Calculated properties

| Formula | Symmetry | Method | Result |
|---|---|---|---|
| tetragonal barium dioxide | - | r2SCAN | hole self-trapping energy 0.94 eV; depth of the self-trapped hole's level 2.14 eV |
| NaSiBO4 | Cc | r2SCAN | hole self-trapping energy 0.96 eV; depth of the self-trapped hole's level 2.46 eV |
| calcia (CaO) | P6_3/mmc | r2SCAN | hole self-trapping energy 0.13 eV; depth of the self-trapped hole's level 0.85 eV |
| K2(SH)(SeH) | Pm | r²SCAN+rVV10 | hole self-trapping energy 0.51 eV; depth of the self-trapped hole's level 2.07 eV |
| Ac2CdO4 | Pbca | r2SCAN | hole self-trapping energy 0.18 eV; depth of the self-trapped hole's level 0.87 eV |
| Cs5InTa6F36 | P1 | r2SCAN | hole self-trapping energy 2.17 eV; depth of the self-trapped hole's level 4.12 eV |
| thallous hexafluorophosphate (TlPF6) | R-3 | r²SCAN+rVV10 | hole self-trapping energy 1.34 eV; depth of the self-trapped hole's level 3.12 eV |
| Mg11Ga18S36 | P1 | r2SCAN | hole self-trapping energy 1.06 eV |
| ordered Ga1.5Al0.5O3 | Cm | r2SCAN | hole self-trapping energy 0.67 eV; depth of the self-trapped hole's level 1.88 eV |
| S6O17 | P1 | r²SCAN+rVV10 | hole self-trapping energy 1.05 eV; depth of the self-trapped hole's level 2.22 eV |
| NaSn2F9 | P-3c1 | r2SCAN | hole self-trapping energy 1.86 eV; depth of the self-trapped hole's level 4.68 eV |
| wurtzite-derived beryllium silicon nitride | - | r2SCAN | hole self-trapping energy 0.15 eV; depth of the self-trapped hole's level 1.30 eV |
| Ac3AlO6 | Cmc2_1 | r2SCAN | hole self-trapping energy 0.61 eV; depth of the self-trapped hole's level 1.80 eV |
| Be8B2Cl5F17 | Pm | r²SCAN+rVV10 | hole self-trapping energy 0.56 eV; depth of the self-trapped hole's level 1.92 eV |
| CaGeO3 wollastonite | P-1 | r2SCAN | hole self-trapping energy 0.80 eV; depth of the self-trapped hole's level 2.13 eV |
| BeB12H12 | C2/c | r²SCAN+rVV10 | hole self-trapping energy 0.41 eV; depth of the self-trapped hole's level 1.61 eV |